Compound; Space group; Case; Method; Remark; Ionization potential [eV]
(0 1 0) Cu2GeSe3 surface; Cmc21; 10.1 Å film; DFT-r2SCAN; -; 4.99
Na3Ba3PBi2; P-62m; (10-10) surface, 21.7 Å film; DFT-PBEsol; -; 2.91
(10-11) ThNa2As2 surface; P-3m1; 6.9 Å film; DFT-HSE06; -; 3.31
(0 1 0) HfY2MgO6 surface; P21/c; 5.7 Å film; DFT-HSE06; -; 6.43
CaTl2I4; C2/m; (100) surface, 6.5 Å film; TM; -; 5.81
Li2CaI4; C2/m; (110) surface, 13.0 Å film; TASK; -; 6.92
InClBr2; P1; isolated sheet, 1 layer; r²SCAN+rVV10; -; 7.79
(0 0 1) ScAsSe surface; Pnma; 9.0 Å film; HISS; -; 5.18
(1 0 0) CdK2GeSe4 surface; I-42m; 11.9 Å film; DFT-r2SCAN; -; 5.91
(0 1 0) MgTe surface; Pmmn; 14.0 Å film; DFT-HSE06; -; 6.26
AlSCl; P3m1; isolated sheet, 1 layer; r²SCAN+D3(BJ); doubtful; 8.17
(0 1 0) ZnHgS2 surface; Pmc21; 6.9 Å film; DFT-r2SCAN; -; 5.92
2H-VSe2; -; isolated sheet, 1 layer; rVV10; -; 5.70
(0 1 0) ZrInAgTe3 surface; P21/m; 4.1 Å film; HISS; -; 5.91
(1 0 0) AgK4Cl5 surface; I4; 14.3 Å film; DFT-HSE06; -; 6.18
(0 1 0) La2STe2 surface; Cmc21; 8.8 Å film; vdW-DF3-opt1; -; 4.26